rev-vdW-DF2 predicts that a neutral selenium-on-chlorine antisite defect (SeCl) in monoclinic SbSeCl [P2_1/m] (vs. pure elements, 24 atoms/cell) (remark: doubtful: it includes the strain energy of another functional's geometry) has a formation enthalpy of 1.49 eV.

r²SCAN gives gallium-site tin (SnGa) (site 1 of 5) in trigonal AlGa5P3As3 [P3m1] (1 out of 15) (remark: doubtful) a ΔE_sub of 1.94 eV.

HSE gives the (010) monoclinic ordered In0.8Al0.2N surface [Cm] (film thickness 5.1 Å) a theoretical minimum vertical band gap of 1.430 eV.

r²SCAN gives tetragonal Ni4TiZr2Sb4 [I-42m] an a-axis lattice constant of 6.006 angstrom and a c-axis lattice parameter of 11.91 angstrom.

HSE gives orthorhombic In2Se [Cmcm] an average DOS within approximately ±0.2 eV of the Fermi level of 0.193 states/eV per atom.

HSE predicts that the (111) cubic Rb2PoBr6 surface [Fm-3m] (film thickness 12.5 Å) has an ionization potential (IP) of 7.00 eV.

GGA-PBEsol gives a neutral vacant nickel site (VNi) in monoclinic Ni2Pt2W [C2/m] (vs. pure elements, 30 atoms/cell) a formation enthalpy of 1.74 eV.

r²SCAN+SOC predicts that the (10-10) surface of La3Pt2CuIn3 [P-62m] (13.3 Å film) (remark: doubtful: it includes the strain energy of another functional's geometry) has a surface energy γ of 1.19 J/m2.